baddeleyite (ZrO2), Cl(O)–F(O) pair, charge +1, spin 1/2, on the O site with 3 Zr at a mean 2.09 Å and the O site with 3 Zr at a mean 2.09 Å, about C1 symmetry, nucleus: Zr with 7 O at 2.05 to 2.26 Å, 3.23 Å from the atom with the most spin / PBEsol on HSE06 geometries (remark: hardly checked against measurements for such a metal; much of the isotropic part may be the PAW potential's error; the isotropic part is numerically unsure by about 3 MHz; the orbital term is left out, and may be large; the isotropic part lacks core polarization) / ⁹¹Zr Fermi contact term A_iso: 5.91 MHz